crystal & space group & case & functional & optical reflectivity at a wavelength of 589 nm [%] & RI at 589 nm & k (589 nm) & RI at 193 nm & k (193 nm) \\
\hline
Zr$_3$Rh$_3$Al$_2$Ga & Amm2 & - & DFT (PBEsol) & 57.55 & 3.963 & 3.565 & 1.185 & 2.147 \\
TaTi2C & Cmmm & on the lattice of HfTi2C & DFT (r2SCAN) & 51.69 & 3.108 & 2.976 & 1.575 & 2.110 \\